Task: estimate the ωB97M-V//ωB97X-D3(BJ) result for the gas-phase dissociative ionization e⁻ + IrH2 → IrH⁺ + H + 2 e⁻ (remark: not checked against measurements).
Answer: 0 K thermochemical limit for the reaction 11.83 eV